With DFT-r2SCAN, we obtain for CrMoVW$_{2}$ in #11 a formation energy per atom of 0.0 eV atom⁻¹.